crystal  case  theory  remark  Bader charge of Mo (ground state) [e]  Bader charge of Mo (with the core hole, counting its charge) [e]
Mo(110)-(2×1) with 0.5 ML of O in threefold hollow sites  surface Mo atom (bonded to H, O and 10 Mo, and to Si of the adsorbate; 1.0 Å below the adsorbate-free surface's top heavy atom; one of 2 alike) beside intact adsorbed Si2H6, areal coverage of 0.89 per square nanometer  r²SCAN on r²SCAN+rVV10 geometries  partly dissociated, with a bond stretched by over 18%  0.46  -0.02